B3N2P (Imm2) by PBEsol → calculated smallest valence-to-conduction band gap at the same k-point 0.596 eV
2H-SnS<sub>2</sub>, (0001)-plane biaxial strain: +1.2% by GW (G0W0 from PBE) → calculated smallest valence-to-conduction band gap at the same k-point 2.243 eV; vs measured: unstrained SnS2 (CdI2 type (C6), P-3m1): smallest direct gap = 2.88 eV (direct transition, optical absorption)
K3LaCl6 (Fm-3m) by vdW-DF-cx (remark: doubtful) → hole eff. mass (directional harmonic avg.) 2.622 mₑ
ordered Cd<sub>0.8</sub>Hg<sub>0.2</sub>S (Imm2, #44) by r2SCAN → mean atomic volume 25.5 Å^3/atom
CdSb (Pbca, #61), (001)-plane biaxial strain: +1.5% by AM05 → calculated band gap E<sub>g</sub> 0.00 eV; vs measured: unstrained CdSb (orthorhombic, Pbca): band gap = 0.48 eV
Ba2ZrNbO6 (P4/mmm) by WC → DOS near E<sub>F</sub> (about ±0.2 eV) 0.253 states/eV per atom
Zr<sub>2</sub>MoNb<sub>2</sub>N<sub>5</sub> (R3m, #160) by PET-OMAD-S (machine-learned potential) → mean atomic volume 10.8 Å^3/atom
ordered GaTe<sub>0.25</sub>Se<sub>0.5</sub>S<sub>0.25</sub> (P3m1, #156) by PBE+D3 → calculated smallest valence-to-conduction band gap at the same k-point 0.577 eV